Simulation summary

| formula | space group | case | functional | remark | result |
|---|---|---|---|---|---|
| amorphous In-Ga-O with In:Ga = 1:2 | - | Ga atom (bonded to 5 O at 1.83 to 1.99 Å), defect-free, quenched sample 4 | LAK on r²SCAN geometries | such values missed their lab check; a learned potential made the glass | ⁷¹Ga quadrupole coupling C_Q (eQV_zz/h) -18.2 MHz |
| aqueous cleavage of the Si-Ge bond of Si(OH)-Ge at a corner of a ten-atom cage cut from silicon and capped with H, as on a (111) face, with Si elsewhere (a cluster model of SiGe) by water | - | 3 further explicit waters, in pure water, direct path with no adduct | PBE0-D3(BJ)/SMD//B3LYP-D4 | this method missed its lab check; in ωB97M-V/SMD it lies below a neighboring minimum, so is no barrier from that side | ΔG‡(TS1) from separated reactants for Si–O formation, Si–Ge cleavage and H transfer at 25 °C 60.6 kJ/mol |
| O₂(ad) → 2 O(ad) on the hfac-precovered Rh(211) surface, 1.7 hfac per nm² | - | 1.78 nm² cell, hfac: hexafluoroacetylacetonate | r²SCAN+rVV10//rev-vdW-DF2 | the same calculation in rev-vdW-DF2 missed its lab check on clean surfaces' barriers; the layer has a lower arrangement that the search missed; the search may have missed a lower arrangement of the layer; the slab's lower magnetic state isn't used; the clean surface's cell may differ in width | change in apparent activation energy relative to the clean surface, both measured from the gas phase 0.20 eV |
| zinc-blende GaP | F4̄3m, No. 216 | Mg_Ga-Zn_Ga, charge -1, spin 1/2, about Cs symmetry, nucleus: P with 3 Ga at 2.34 to 2.36 Å and 1 Zn at 2.40 Å, 3.68 Å from the atom with the most spin | DD-PBE0 on HSE06 geometries | probably depends on the cell's size | net spin within the atom's Voronoi cell 0.121 electrons |
| gas-phase reaction Ti(OMe)3(OtBu) → Ti(OMe)3 + OtBu | - | - | a collision-limit estimate on CCSD(T)//PBE0-D3(BJ) | not checked against measurements | upper limit of log10 k∞ (k∞ in s⁻¹) at 200 °C -25.6; upper limit of log10 k∞ (k∞ in s⁻¹) at 300 °C -17.6; upper limit of log10 k∞ (k∞ in s⁻¹) at 400 °C -12.0 |
| a shorted capacitor of polar (Pca21) Hf0.5Zr0.5O2 (001) on Ti-ended TiN(111) and under RuAl(110) | - | 8 cation planes thick, ordered alloy, rock-salt TiN and CsCl-type RuAl strained to fit the film, abrupt single-domain model, polarization counted from cubic fluorite, polarized away from the top interface, planes counted from the interface that the polarization points away from | r²SCAN+rVV10 | not checked against measurements; the film became distorted at an interface | DOS at the Fermi level in cation layer 1 0.073 per eV per cation; DOS at the Fermi level in cation layer 2 0.0044 per eV per cation; DOS at the Fermi level in cation layer 3 0.00039 per eV per cation; DOS at the Fermi level in cation layer 4 7.6e-05 per eV per cation; DOS at the Fermi level in cation layer 5 0.00050 per eV per cation; DOS at the Fermi level in cation layer 6 0.0080 per eV per cation |
| chlorine-assisted abstraction BH₃* + Cl* → BH₂* + HCl* on Mo(321) precovered with 7.2 Cl per nm² | - | 1.11 nm² cell | rev-vdW-DF2 | this method missed its lab check on clean surfaces' barriers; the layer rearranges into a higher form than its reference, and a lower one may exist | reaction barrier referenced to the separately adsorbed reactants 2.23 eV; reverse barrier referenced to the products adsorbed separately 0.69 eV |
| bare Co(0001) substrate | - | ordered monolayer of the carboxylic acid C11H5F17O2 (R-COOH → RCOO* + ½ H2, R = 1H,1H,2H,2H-perfluorodecyl), 2.72 molecules per nm², 1 per cell | rev-vdW-DF2 | not checked against measurements | energy of reaction per attached molecule starting from the unfunctionalised substrate and the gas (negative if downhill) -1.56 eV; reaction energy per unit area relative to the uncoated surface and gas-phase molecules (negative = favorable) -4.2 eV/nm²; work function of the bare surface 5.23 eV |
| Al adatom on Ag(110) | - | - | DFT-PBEsol | the same calculation in r2SCAN+rVV10 missed its lab check on metal adatoms | adatom adsorption energy, E_ads = E(slab+atom) − E(slab) − E(atom) -3.699 eV |
| the aqueous equilibrium [MoO2(C2HO4)2(H2O)] ⇌ [MoO2(C2H2O4)(C2O4)(OH)]⁻ + H⁺ | - | ligand, in any protonation state: oxalate | r²SCAN-D4/SMD//B3LYP-D4 with no outer waters and a literature proton hydration energy | the same calculation in ωB97M-V/SMD missed its lab check; the method's mean absolute error on like measurements is 4.0 log units | −log₁₀ Ka (T = 25 °C) -7.2 |
| amorphous phase of In-Ga-Zn-O with 1:1:2 cation stoichiometry | - | Zn atom (bonded to 4 O; 1.88 Å from the defect) at an O vacancy (charge +2; the missing O was bonded to 4 Zn; nearest metals Zn at 1.9 Å, Zn at 2.2 Å, Zn at 2.4 Å, Zn at 2.7 Å and Zn at 2.9 Å) | DFT-r2SCAN | such values missed their lab check; a learned potential made the glass | electric quadrupole interaction constant C_Q(⁶⁷Zn) 41.8 MHz; electric-field-gradient (EFG) asymmetry η 0.47 |
| amorphous Ga-Zn oxide (Ga:Zn = 1:1) | - | O atom (bonded to 2 Ga and 2 Zn; 2.84 Å from the defect) at an O vacancy holding two H (charge 0; as two H on metals; the missing O was bonded to 1 Ga and 2 Zn; nearest metals Ga at 1.8 Å, Zn at 2.0 Å, Zn at 2.1 Å, Zn at 2.8 Å and Zn at 3.7 Å) | HSE06 on r²SCAN geometries | such values missed their lab check; a learned potential made the glass | C_Q (e²qQ/h) of ¹⁷O 3.10 MHz |
| hexagonal TaN | P6̄2m, No. 189 | Heᵢ migration, in the fastest direction, along [001], under 1 bar of He, as if the solution stayed dilute and no compound formed | r²SCAN+rVV10 + harmonic transition-state theory on rescaled r²SCAN geometries and vibrations | not checked against measurements | log₁₀[Φ/(atoms m⁻¹ s⁻¹)] at 100 °C -53.9; log₁₀[Φ/(atoms m⁻¹ s⁻¹)] at 400 °C -22.9; log₁₀[Φ/(atoms m⁻¹ s⁻¹)] at 800 °C -8.5 |
| amorphous phase of GeSe | - | reaction Ge-Ge + HCl → Ge-Cl + H-Ge of one molecule with one Ge-Ge bond, at one 2.58 Å bond picked for a low transition state, with the attacked Ge bonded to 3 Se and 1 Ge, and the leaving Ge to 1 Se and 2 Ge at angles of 93° and 97° to the bond | r²SCAN+rVV10 | not checked against measurements; a learned potential made the glass | relative energy ΔE of the reactant complex (free gas + empty glass = 0) 0.33 eV |
| gas-phase reaction TiCl3(OSiMe3) → TiCl3 + OSiMe3 | - | - | a collision-limit estimate on PBE0-D3(BJ) | not checked against measurements | upper limit of log10 k∞ (k∞ in s⁻¹) at 200 °C -30.7; upper limit of log10 k∞ (k∞ in s⁻¹) at 300 °C -21.9; upper limit of log10 k∞ (k∞ in s⁻¹) at 400 °C -15.8 |
| shorted FeCAP made of (001)-oriented Pca21 Hf₀.₅Zr₀.₅O₂ and (111)-oriented, titanium-terminated TiN electrodes | - | 8 cation planes thick, ordered alloy, rock-salt TiN strained to fit the film, abrupt single-domain model, polarization counted from cubic fluorite, with W in place of the metal of the electrode's first plane at its top interface, polarized away from the top interface | HSE06 band edges on the r²SCAN+rVV10 line-up | this method missed its lab check; the film became distorted at an interface | φBn at the interface where P points from the electrode into the film 1.75 eV; electron barrier Φe at the interface with positive bound polarization charge 0.81 eV; p-type SBH (polarization away from the interface) 3.98 eV; hole injection barrier at the electrode to which the polarization points 4.91 eV |
| cubic Mo₃Al | Pm3̄n, No. 223 | oxygen atoms inserted at random interstitial positions, 3.1 per 100 lattice sites | DFT-PBEsol | - | typical O–O NN distance 4.81 Å; typical distance d(O–Al) to the closest Al atom 1.73 Å; typical distance d(O–Mo) to the closest Mo atom 1.98 Å; typical Al–Al NN distance 4.21 Å; typical distance d(Al–Mo) to the closest Mo atom 2.71 Å; typical Mo–Mo NN distance 2.46 Å |
| one Re atom on a free-standing trigonal-prismatic (1H) MoSe₂ monolayer with two adjacent Se top-bottom pairs missing | - | - | RPBE on r²SCAN+rVV10 geometries | the same calculation in r2SCAN+rVV10 missed its lab check | E_bind at the most favourable binding site, free-atom reference, positive when bound 5.10 eV; energy relative to an adatom on the pristine sheet at its deepest site -4.52 eV |
| free-standing 2H-WS₂ monolayer with Ca at the W site | - | - | DFT-HSE06 | not checked against measurements | E_form (neutral, vs. fcc Ca and bcc W) 3.36 eV |
| the reaction SiI2CH3* → CH3* + SiI2* on Si-terminated HfSi(210) (axes b < c < a) | - | - | harmonic transition-state theory on RPBE//rev-vdW-DF2 | only an estimate, as no saddle converged | log10 of the forward rate coefficient in s⁻¹ at 200 °C -9.4; log10 of the forward rate coefficient in s⁻¹ at 300 °C -5.4; log10 of the forward rate coefficient in s⁻¹ at 400 °C -2.6; common logarithm of the rate constant of the back reaction in s⁻¹ per site, at 300 °C and unit coverages 2.1 |
| dissociation of adsorbed IrF₆ into adsorbed IrF₅ and F on Si-precovered Ir(211) (3.7 Si atoms per nm²) | - | 1.09 nm² cell | harmonic transition-state theory on rev-vdW-DF2 | this method missed its lab check on clean surfaces' barriers; it may split as it lands; may be too fast, as any rise to the separated fragments isn't counted; further bonds break past the saddle | log10 of the forward rate coefficient in s⁻¹ at 200 °C 12.5; log10 of the forward rate coefficient in s⁻¹ at 300 °C 12.5; log10 of the forward rate coefficient in s⁻¹ at 400 °C 12.5 |
| gas-phase complex formed between RhF₆ and HN(CH₃)₂ before protolysis releases HF and leaves Rh(N(CH₃)₂)F₅ | - | quartet | ωB97X-D3(BJ) | - | rhodium–fluorine distance for the bond that the reaction cleaves 1.94 Å; Mayer bond order of the Rh–F bond broken in the reaction 0.57; hydrogen–nitrogen distance for the bond that the reaction cleaves 1.06 Å; Mayer bond order of the H–N bond broken in the reaction 0.83; Rh-N internuclear distance for the bond formed in going from reactants to products 3.50 Å; Mayer bond order of the Rh–N bond formed in the reaction 0.00 |
| W(110) + adatom | - | reaction W(CO)* + CO(g) → W(CO)2* at the added W atom (originally bonded to 4 W), 1.77 nm² cell | rev-vdW-DF2//r²SCAN+rVV10 | not checked against measurements; a state may be metastable | reaction energy of the ligand uptake step -2.48 eV |
| alpha-quartz SiO₂ | - | Ge_Si-Cuᵢ, in its lowest form at each charge | DD-r²SCAN | the supercell may bias an open shell's anisotropy; not checked against measurements | formation energy shift per percent of tensile biaxial (001) strain, q = +2, at EF = EV -39 meV/%; strain derivative of the defect formation energy for uniaxial stress along [100] (tensile strain positive), charge state +2, EF at the VBM, minimum over defect orientations -49 meV/%; formation energy change per unit tensile strain under [100] uniaxial stress, highest value over orientations, q = +2, EF at the valence band maximum 10 meV/% |
| rutile SnO₂ | #136 | rhenium at the tin position, net spin 2 μB at charge +1 and 3 μB at charge 0 | DD-r²SCAN | such values missed their lab check | emission linewidth at 0 K for hole capture by the 0 charge state 0.54 eV |
| cubic Al₃Sc | Pm3̄m, No. 221 | L12 structure, under a constant hydrostatic tension of 2 GPa, in shear on (111) along [11-2], other stresses relaxed, stress and strain counted from the hydrostatic state | RPBE | - | shear stress (true) at 17.5% applied shear strain 5.23 GPa; shear stress (true) at 21% applied shear strain 5.41 GPa; shear stress (true) at 22.8% applied shear strain 5.34 GPa; shear stress (true) at 24.5% applied shear strain 5.04 GPa |
| Zn diffusion along the coincidence interface of Cu(001) with TiN(001) | - | matched at 13:9 surface cells, rotated by 33.7°, TiN strained by 1.5% and 1.5% | DFT-r2SCAN | this method missed its lab check; an idealized interface | energy barrier for migration along [110] of the pair formed by Zn on a Cu site and a Cu vacancy 0.71 eV; energy barrier for migration along [1̄10] of the pair formed by Zn on a Cu site and a Cu vacancy 0.71 eV; Em of the Zn interstitial/interstitialcy along [110] 1.08 eV; Em of the Zn interstitial/interstitialcy along [1̄10] 1.08 eV |
| rutile TiO₂ | P4₂/mnm, No. 136 | Ce_Ti center | DFT-HSE06 | this charge state isn't settled | Ce–O nearest-neighbour bond length for charge +2 2.06 Å; off-centre displacement of the Ce atom at charge +2 0.57 Å |
| bare (110)-oriented NiAl surface | - | ordered monolayer of the carboxylic acid C5H10O2 (R-COOH → RCOO* + ½ H2, R = butyl), 4.33 molecules per nm², 1 per cell | rev-vdW-DF2 | this kind of calculation missed its lab check; such changes were mostly too negative | Φ_coated − Φ_uncoated -1.85 eV |
| added oxygen atom in amorphous W₂N | - | in one cell, at the highest saddle of the easiest endless path, with nearby atoms W 1.94, W 1.97, W 1.99 Å away, without zero-point energy | DFT-r2SCAN | not checked against measurements; the glass itself settled at a site, which makes this unsure; a cell of the glass isn't fully settled; the settled glass's own saddles weren't calculated, which makes the barrier unsure; a most stable site has a host atom moved to another place, and a lower one may have been missed; for H in metallic glasses such barriers are mostly above the measured ones; a learned potential made the glass | diffusion activation energy 3.15 eV |
| H₃PO₄-mediated hydrolysis of the Si-O bond in the Si(C₆H₅)(OH)₂-OSiH₃ cluster (low-k film or silane monolayer model) in aqueous solution | - | 3 further explicit waters, etchant at 1 mol/L, an alternative to the lowest path found, associative path | ωB97M-V/C-PCM//B3LYP-D4 | this method missed its lab check | effective activation Gibbs energy at 25 °C (maximum rise above the lowest preceding minimum, reactants included) 93.9 kJ/mol |
| cristobalite-like GeSe₂ | I4̄2d, No. 122 | Moᵢ center, in the growth that favours it most, with chemical potentials relative to the elements of -1.42 eV for Mo | r²SCAN+rVV10 with HSE06 band edges | a lower state may be missing; not checked against measurements | energy of formation for net charge -4 with the electron chemical potential at the VBM 11.29 eV; E_form (EF at midgap) 3.30 eV |